Calculated properties

- monolayer MoS2, after replacing 2.9 S per nm² by 2 O each, 1.40 nm² cell: r²SCAN+rVV10 (remark: a rebuilt layer, which a real surface needn't reach; this coverage is unstable against its neighbours, or a lower structure was missed) change in the vacuum level from the unmodified surface, with potentials aligned deep in the slab 0.29 eV
- Si(100)-(2×1):H (one H on each dimer atom) with 6.8 H per nm² replaced by I, 1.18 nm² cell: rev-vdW-DF2//r²SCAN+rVV10 (remark: r2SCAN+rVV10 missed its lab check on level shifts) change in the vacuum level from the unmodified surface, with potentials aligned deep in the slab 0.43 eV
- previously adsorbate-free (10-10) face of AlN loaded with 6.5 HF per square nanometer, 0.93 nm² cell: RPBE//r²SCAN+rVV10 change in the vacuum level from the unmodified surface, with potentials aligned deep in the slab 2.23 eV
- surface obtained by adsorbing 2.6 HF per nm² on the bare (101) face of anatase TiO₂, 1.16 nm² cell: rev-vdW-DF2//r²SCAN+rVV10 change in the vacuum level from the unmodified surface, with potentials aligned deep in the slab 0.04 eV
- silanol-terminated α-cristobalite SiO₂(101) (4.9 single silanols/nm²) with 3.7 OH/nm² replaced by F, 1.63 nm² cell: HSE06//r²SCAN+rVV10 change in the vacuum level from the unmodified surface, with potentials aligned deep in the slab 0.70 eV
- hydroxylated wurtzite ZnO(0001), with 5.6 bridging OH per nm², after replacing 0.9 OH per nm² by Cl, 1.08 nm² cell: r²SCAN+rVV10 (remark: a rebuilt layer, which a real surface needn't reach; the polar slab has an unscreened field) change in the vacuum level from the unmodified surface, with potentials aligned deep in the slab 0.74 eV
- a rearranged form of bare monoclinic HfO2(001), after replacing 0.9 O per nm² by S, 1.05 nm² cell: rev-vdW-DF2//r²SCAN+rVV10 change in the vacuum level from the unmodified surface, with potentials aligned deep in the slab 0.12 eV
- originally adsorbate-free amorphous InGaZnO₄ following an uptake of 6.0 HBr per nm², 1.16 nm² cell: RPBE//r²SCAN+rVV10 (remark: a rebuilt layer, which a real surface needn't reach; one patch of a glass that a learned potential made) change in the vacuum level from the unmodified surface, with potentials aligned deep in the slab 0.70 eV
- a rearranged form of bare β-Ga2O3(010), after replacing 5.1 O per nm² by 2 F each, 1.37 nm² cell: HSE06//r²SCAN+rVV10 (remark: a rebuilt layer, which a real surface needn't reach) change in the vacuum level from the unmodified surface, with potentials aligned deep in the slab 0.14 eV
- restructured a-Si₃N₄ with NH₂ and NH groups after substituting Br for 1.7 NH₂ groups per nm², 1.16 nm² cell: RPBE//r²SCAN+rVV10 (remark: one patch of a glass that a learned potential made) change in the vacuum level from the unmodified surface, with potentials aligned deep in the slab 0.60 eV
- Si0.5Ge0.5(100)-(2×1), with one Cl on each dimer atom, after adsorbing 13.1 O per nm², 1.23 nm² cell: rev-vdW-DF2//r²SCAN+rVV10 (remark: a rebuilt layer, which a real surface needn't reach; one random arrangement of the alloy; r2SCAN+rVV10 missed its lab check on level shifts) change in the vacuum level from the unmodified surface, with potentials aligned deep in the slab -0.64 eV
- alpha-Al₂O₃ (0001) bearing 15.3 bridging OH per nm², with 15.3 OH per nm² replaced by F, 1.37 nm² cell: HSE06//r²SCAN+rVV10 change in the vacuum level from the unmodified surface, with potentials aligned deep in the slab 3.57 eV